Computed values

Formula; System; Theory; Remark; Result
bare NiSi(010), in the setting Pnma, whose b is the shortest axis; "surface Ni atom (bonded to 6 Si, and to Ru of the adsorbate; 1.2 Å below the adsorbate-free surface's top heavy atom) beside intact adsorbed RuO4, coverage 0.89 per nm²"; r2SCAN ΔSCF on r2SCAN+rVV10 geometries; "its lab check passed, but had no case like this; the thin slab distorts; the surface is metastable, as it has a lower form; partly dissociated, with a bond stretched by over 18%; its calibration, in a metal, may not carry over; at best metastable, as a reacted form is lower"; BE(Ni 2p3/2) relative to the Fermi edge with single-line experimental calibration 853.21 eV
NiAl(110) (clean surface); "surface Ni atom (bonded to 6 Al and 4 Ni, and to Si of the adsorbate; 0.1 Å below the adsorbate-free surface's top heavy atom; one of 2 alike) beside intact adsorbed SiF2, coverage 1.08 per nm²"; PBEsol ΔSCF on r2SCAN+rVV10 geometries; its lab check passed, but had no case like this; "BE(Ni 2p3/2) relative to the Fermi edge with single-line experimental calibration 853.13 eV; Ni 2p3/2 binding energy shift relative to the substrate peak 0.26 eV"